Simulation summary

Compound & Space group & Case & Functional & Remark & Enthalpy of formation [eV/atom] \\
\hline
MgSc2SiO6 & P-6m2 & - & PBE & - & -2.9 \\
Ga$_2$InN$_3$ & P$\bar{3}$m1 & - & r2SCAN & - & 0.0 \\
cesium silver antimony bromide (Cs$_2$AgSbBr$_6$) & P4/mmm & - & PBEsol & - & -1.2 \\
WMo$_6$CrN$_8$ & Pm & - & PBE & doubtful: it includes the strain energy of another functional's geometry & -0.4 \\
TaNbMo$_2$ & C2/m & - & PBEsol & - & -0.1 \\
NiRu & P4/mmm & - & PBEsol & - & 0.2 \\
WMoS4 & Pm & - & LDA & doubtful: it includes the strain energy of another functional's geometry & -1.1 \\
BiSbSe$_3$ & - & sheet & MACE-MPA-0 (machine-learned potential) & - & -0.3 \\